Simulation summary

r²SCAN+rVV10 predicts that a MoS2/MoO3 van der Waals heterostructure (remark: unreliable, as it has next to no gap) has a spacing of 2.916 Å and an interface dipole of -0.745 eV.
r²SCAN with HSE06 band edges gives La5Si3 on InGaAs2(001) (remark: this method failed its lab check) an electron barrier of -0.38 eV and a hole barrier of 0.90 eV.
r²SCAN with HSE06 band edges predicts that a Ta interstitial (Ta_i) in bismuth tantalum oxide Bi3TaO7 in P-1 (growth conditions giving the lowest defect formation energy) (remark: further charges may be stable) has a formation energy with Fermi level at valence band top (charge +4) of -3.57 eV, a formation energy with Fermi level at valence band top (charge +3) of -1.44 eV and a formation energy with Fermi level at valence band top (charge +2) of 1.64 eV.
r²SCAN+rVV10 predicts that the strontium silver antimonide SrAg2Sb2 in P4/nmm has a daylight through a 10 nm film of 40 %.